DFT results

When the neutral point defect V_Sc (next to 12 Ni and 4 Sc) in Sc-Ni-In compound Sc₃Ni₈In in P3m1 (36-atom cell) is calculated with r2SCAN+rVV10, the density of electronic states g(E) within roughly 0.4 eV on either side of the Fermi level is 0.887 states/eV per atom. We ran DFT-r2SCAN on the (110) surface plane of cobalt vanadium oxide CoVO₄ in Cmcm (13.5 Å film) and found that its magnetization M is 0.33 μB per atom. When Sb substituting for Ta (site 2 of 2) in Ta2W3S8Se2 in P1 (1 in 4) is calculated with rev-vdW-DF2 (remark: doubtful: it includes the strain energy of another functional's geometry), the energy of substitution is 4.84 eV. We ran DFT-r2SCAN on the point defect N_O (next to 2 Ta) in barium scandium tantalum oxide Ba₃ScTa₂O₉ in P3̄m1 (1 in 18) and found that its density of electronic states g(E) within roughly 0.4 eV on either side of the Fermi level is 0.155 states/eV per atom. When the (100) surface plane of La-Co-Bi compound La₄CoBi₂ in I4/mmm (12.4 Å film) is calculated with DFT-r2SCAN, the average nearest-neighbor distance is 2.894 Å, the z_max − z_min of the slab's atomic positions is 10.47 Å and the minimum nearest-neighbour distance is 2.342 Å. When CuAl4 in I4/mmm is calculated with r2SCAN+rVV10, the density of electronic states g(E) within roughly 0.2 eV on either side of the Fermi level is 0.321 states/eV per atom. When a (112̄0)-oriented InAsF₆ surface in R3̄ (3.8 Å film) is calculated with DFT-r2SCAN, the ionization potential (IP) is 8.00 eV. When Nb₇B₆S in C2 (middle pair) is calculated with CHGNet 0.3.0 (machine-learned potential), the defect–defect interaction energy (negative if attractive) is 0.024 eV. We ran DFT (LDA) on the (010) surface of Rb2TiF5 in Immm (15.8 Å film) and found that its density of electronic states g(E) within roughly 0.2 eV on either side of the Fermi level is 0.526 states/eV per atom, its electron spin polarization in an energy window around EF is 96.80 % and its maximum local spin moment is 0.998 Bohr magnetons. When ordered Mg₀.₅Zn₁.₅MnSe₃ in P6̄2m is calculated with SevenNet-0 (machine-learned potential), the heat of formation is -0.61 eV/atom. When the (100) surface plane of indium tin molybdenum oxide In₂SnMoO₈ in Cmmm (10.0 Å film) is calculated with LAK (remark: doubtful: it includes the strain energy of another functional's geometry), the surface energy per unit area is 2.04 J m-2. When the Zr-Ru compound Zr₅Ru in C2/m is calculated with r2SCAN+SOC, the density of electronic states g(E) within roughly 0.4 eV on either side of the Fermi level is 1.086 states/eV per atom. When BaSeAsPO₈ in Cm is calculated with SevenNet-0 (machine-learned potential), the heat of formation is -1.68 eV/atom. When the (010) surface plane of yttrium sulfide Y₅S₆ in C2/m (5.8 Å film) is calculated with DFT-PBEsol, the surface energy per unit area is 1.56 J m-2. When the (0001) surface of MoPt3Ni3 in P63/m (10.7 Å film) is calculated with DFT-r2SCAN, the average nearest-neighbor distance is 2.524 Å, the z_max − z_min of the slab's atomic positions is 8.704 Å and the minimum nearest-neighbour distance is 2.462 Å. When the (101) surface of Fe2Co4CGe2 in I4/mmm (8.3 Å film) is calculated with DFT-PBEsol, the average nearest-neighbor distance is 1.982 Å, the z_max − z_min of the slab's atomic positions is 6.604 Å and the minimum nearest-neighbour distance is 1.837 Å. When a neutral Si-on-Te antisite in Na2SiTeO6 in R3 (40-atom cell) is calculated with PBEsol+D3(BJ), the total spin magnetic moment of the cell is 2 Bohr magnetons and the maximum local spin moment is 0.430 Bohr magnetons. When a (010)-oriented Hf₂N₂O surface in P2₁/m (5.1 Å film) is calculated with DFT-r2SCAN, the ionization potential (IP) is 4.07 eV. We ran DFT-r2SCAN on a nanosheet of SnAt₂ and found that its cell parameter a is 4.598 Å and its thickness d from the bottommost to the topmost atom is 3.858 Å. When the Ru-Ir compound Ru₉Ir₇ in P3m1 is calculated with BEEF-vdW (remark: doubtful: it includes the strain energy of another functional's geometry), the heat of formation is 0.00 eV/atom. When the Fe-Co-Pt-Ni compound FeCo₂Pt₃Ni₂ in P4mm is calculated with SevenNet-0 (machine-learned potential), the heat of formation is -0.01 eV/atom. We ran TM on the neutral point defect V_Au in barium gold silver phosphide Ba₈Au₂AgP in P2/m (24-atom cell, from the pure elements) (remark: doubtful: it includes the strain energy of another functional's geometry) and found that its E_form is 1.12 eV. We ran MS0 on a neutral K vacancy (site 2 of 2) in K2CdPbO4 in P2/m (32-atom cell) and found that its total spin magnetic moment of the cell is 0.999 Bohr magnetons and its maximum local spin moment is 0.110 Bohr magnetons. When a (112̄0)-oriented Li₂KAsBr₆ surface in R3̄ (13.4 Å film) is calculated with DFT (LDA) (remark: doubtful: it includes the strain energy of another functional's geometry), the surface energy per unit area is 0.24 J m-2. When TaNb2Ge6 in C222 is calculated with DFT-r2SCAN, the heat of formation is -0.29 eV/atom. When the (101̄0) surface plane of Sr-Pd-In compound SrPdIn in P6̄2m (13.0 Å film) is calculated with DFT-HSE06, the calculated E_gap is 0.00 eV. We ran DFT-PBEsol on a neutral H interstitial in MoSi in P4/nmm (32-atom cell) and found that its density of electronic states g(E) within roughly 0.4 eV on either side of the Fermi level is 0.355 states/eV per atom. We ran HISS on Se substituting for I (5-fold site) in Li2MgI4 in Cmmm (1 in 16) and found that its calculated largest eigenvalue gap in the neighborhood of the Fermi level is 2.740 eV, its calculated occupied-unoccupied gap is 1.872 eV, its total spin magnetic moment of the cell is 1 Bohr magnetons and its maximum local spin moment is 0.615 Bohr magnetons. When HfGe₂BiO₈ in I4̄m2 is calculated with DFT-HSE06 (remark: doubtful: it includes the strain energy of another functional's geometry), the heat of formation is -1.90 eV/atom. We ran DFT-PBEsol on the (001) surface plane of sodium thorium silver selenide Na₂ThAg₂Se₄ in C2/m (20.8 Å film) and found that its calculated lowest direct bandgap is 1.099 eV. We ran PET-OMat-S (machine-learned potential) on the (110) surface plane of La-Ni compound La₂Ni in C2/m (7.0 Å film) (remark: doubtful: the cells may differ in a second way, such as a distortion that only some of them made, so their differences needn't come from the stated change) and found that its surface energy per unit area is 0.57 J m-2. We ran r2SCAN+D3(BJ) on the point defect Ti_Zr in 1T-zirconium ditelluride in P3̄m1 (1 in 9) and found that its density of electronic states g(E) within roughly 0.4 eV on either side of the Fermi level is 0.278 states/eV per atom.